Computed values

At the HSEsol level, Pb₇NiAl₁₆Se₁₆S₁₆ (P2, no. 3) shows a computed band gap of 2.0 eV.
According to DD-r2SCANH with spin-orbit coupling, Mg₂TaN₃ (Cmcm, no. 63) has a computed band gap of 3.5 eV.
At the r2SCAN+rVV10 level, RaHgTe2 (I4/mcm) shows a net magnetization of 0.0 μ_B/atom.
According to r2SCAN meta-GGA, hexagonal Sc3In (P63/mmc) has a mean formation energy of a set of vacancies of 1.78 eV.
According to r2SCAN meta-GGA, W3Mo4C5 (P-6m2) has a net magnetization of 0.0 μ_B/atom.
At the r2SCAN meta-GGA level, PtGeSi (F-43m) shows a V/N of 17 Å³/atom.
According to r2SCAN meta-GGA, ZnAs2O4 (P21/c) has a net magnetization of 0.0 μ_B/atom.
At the r2SCAN+rVV10 level, ordered Ge₀.₂₅Si₀.₇₅C (Pmn2₁, no. 31) shows a computed band gap of 2.7 eV.
According to r2SCAN meta-GGA, a neutral O monovacancy (V_O) in Tl₄RhRu₃O₁₄ (Pmma, no. 51) (O-rich) has an E_form of 0.5 eV.
At the r2SCAN meta-GGA level, KCu₃WS₄ (P2₁, no. 4) shows a V/N of 23 Å³/atom.
At the r2SCAN+rVV10 level, Rb2KMg2F7 (I4/mmm) shows a net magnetization of 0.0 μ_B/atom.
According to r2SCAN meta-GGA, Na₄MgMoN₄ (I222, no. 23) has a heat of formation of -0.5 eV/atom.
At the r2SCAN meta-GGA level, La₂BC (C2/m, no. 12) (remark: the magnetic order is undecided) shows a net magnetization of 0.1 μ_B/atom.
According to r2SCAN+rVV10, the (100) surface of Cs₃YF₆ (Ia3̄, no. 206) has a surface energy σ of 0.3 J/m^2.
At the r2SCAN meta-GGA level, the (310) surface of Hf₂SiN₄ (Fd3̄m, no. 227) shows a surface energy σ of 1.4 J/m^2.
At the r2SCAN meta-GGA level, the (100) surface of ordered PtSn₀.₂₅Si₀.₇₅ (P2₁, no. 4) shows a surface energy σ of 0.7 J/m^2.
According to HSE06 hybrid DFT, NaMg₂AlTe₄ (Pc, no. 7) has a computed band gap of 2.9 eV.
At the r2SCAN meta-GGA level, MgSc₄Al₆O₁₆ (P2/c, no. 13) shows a computed band gap of 4.5 eV.
According to r2SCANh, CaSeO₃ (P2₁/c, no. 14) has a net magnetization of 0.0 μ_B/atom.
At the r2SCAN+rVV10 level, Sr₂CaNi₄ (R3̄m, no. 166) shows a volumetric mass density of 4.60 g cm⁻³, an E_compound − E_competing phases of 64 meV/atom, a cohesive energy of 3.68 eV/atom and a D(EF) of 0.54 per eV per atom.
According to r2SCAN+rVV10, Hf₇Ni₈Sn₄Sb₄ (I4̄m2, no. 119) has a volumetric mass density of 10.18 g cm⁻³, an E_compound − E_competing phases of 9 meV/atom and a cohesive energy of 5.51 eV/atom.
At the r2SCAN meta-GGA level, Ti2BN (P21/m) shows a G-modulus of 157 GPa and a Young's modulus (Y) of 383 GPa.
According to r2SCAN meta-GGA, Fe₂Co₃ (I4/mmm, no. 139) has a bulk modulus K of 202 GPa.
According to r2SCAN meta-GGA, Pt₆Si₂As (I4/mmm, no. 139) has a net magnetization of 0.0 μ_B/atom.